First-principles data

According to PBE0, rock salt CdO (remark: of the electrons alone, at long wavelengths) has a refractive index n of 2.26 and a n_max − n_min of 0.000. Experiment gives CdO (Fm-3m) a refractive index of 2.49 (at 670.8 nm, 298 K).
According to r²SCANh, CaTiSiO5 in C2/c has a formation energy per atom of -3.35 eV per atom. In experiments on CaTiSiO5 (sphene), the formation enthalpy is -2603 kJ/mol, or -3.3718 eV/atom (298.15 K).
At the r²SCAN+D4 level, wittichenite (BiCu3S3) (remark: the highest polar mode's) shows a TO(Γ) frequency of 355 cm-1.
At the vdW-DF-cx level, rock salt NaF shows a second-order elastic constant C33 of 95.4 GPa, a second-order elastic constant C44 of 26.6 GPa and a second-order elastic constant C66 of 26.6 GPa. Experiment gives NaF (Fm-3m) a C44 of 28.2 GPa (single crystal).
At the DFT (r2SCAN) level, pyrite-type OsTe2 shows a formation energy per atom of -0.10 eV per atom.
At the rVV10 level, TiAu2 in I4/mmm shows a spin magnetic moment of Ti of 0.49 μ_B.
According to r²SCAN+D3, γ-TiAl in P4/mmm has a volume per atom of 15.8 A^3/atom.
According to rev-vdW-DF2, KGaSnSe4 in I222 has a cell length a of 6.486 Å, a lattice parameter b of 8.145 Å and a lattice parameter c of 8.151 Å.